DFT results

HfCu4Ga3 (#123) was studied in r2SCAN, where its shear modulus equals 38 GPa and its Young's modulus equals 104 GPa.
HfCuSn (#186) was studied in r2SCAN, where its shear modulus equals 66 GPa and its Young's modulus equals 166 GPa.
perovskite YGaO3 (no spin) was studied in r2SCAN, where its shear modulus equals 94 GPa and its Young's modulus equals 245 GPa.
CrVN2 (#187) was studied in PBE, where its shear modulus equals 244.9 GPa and its Young's modulus equals 593 GPa.
LaNi2Ge (#194) was studied in r2SCAN, where its shear modulus equals 34 GPa and its Young's modulus equals 91 GPa.
Within r2SCAN, cubic perovskite RbNbO3 is found to have a shear modulus of 127.9 GPa and a Young's modulus of 314 GPa.
Pd2CdZn (I4/mmm) (no spin) was studied in r2SCAN, where its shear modulus equals 44 GPa and its Young's modulus equals 118 GPa.
Within r2SCAN, KTaO2(TeO3) (C2/m) is found to have a shear modulus of 26 GPa.
Within PBE, V5ZnB4 (#83) is found to have a shear modulus of 180.7 GPa and a Young's modulus of 432 GPa.
Within r2SCAN+rVV10, Na2CdSe2 (#72) is found to have a shear modulus of 11 GPa and a Young's modulus of 30 GPa.
Within r2SCAN, VZnAl2 (#123) is found to have a shear modulus of 88.2 GPa and a Young's modulus of 216 GPa.
Within r2SCAN, CaV2O6 (#12) (no spin) is found to have a shear modulus of 43 GPa and a Young's modulus of 105 GPa.
Cs3RbO2 (#166) was studied in r2SCAN+rVV10, where its shear modulus equals 6 GPa and its Young's modulus equals 16 GPa.
chalcopyrite CdSnP2 (I-42d) was studied in r2SCAN+rVV10, where its shear modulus equals 31 GPa and its Young's modulus equals 81 GPa.
Within r2SCAN+rVV10, monoclinic Li2CO3 is found to have a shear modulus of 30.1 GPa and a Young's modulus of 77.5 GPa.
Within r2SCAN, Y2Au2Zn (Immm) is found to have a shear modulus of 21 GPa and a Young's modulus of 58 GPa.
RbZnAlF6 (#74) was studied in r2SCAN, where its shear modulus equals 35 GPa and its Young's modulus equals 87 GPa.
Within PBE, Hf4Co7Ge6 (#229) is found to have a shear modulus of 104 GPa and a Young's modulus of 260 GPa.
Within r2SCAN, EuPd2P2 (#139) is found to have a shear modulus of 54 GPa and a Young's modulus of 141 GPa.
Sc3Ni2In4 (#174) was studied in r2SCAN, where its shear modulus equals 56.5 GPa and its Young's modulus equals 141 GPa.
Mg8O7(OH)2 (#166) was studied in r2SCAN+rVV10, where its shear modulus equals 98 GPa and its Young's modulus equals 233 GPa.
Within r2SCAN+rVV10, Na2PdO2 (#12) is found to have a shear modulus of 27 GPa and a Young's modulus of 74 GPa.
CoPa2O6 (C2/m) was studied in r2SCAN+U, where its shear modulus equals 59 GPa and its Young's modulus equals 159 GPa.
When Mg3Si2O5(OH)4 (chrysotile) is measured, the Young's modulus is 160 GPa (asbestos fibre, tensile). Within r2SCAN+rVV10, lizardite (Mg3Si2O5(OH)4) (#157) is found to have a shear modulus of 35 GPa and a Young's modulus of 92 GPa.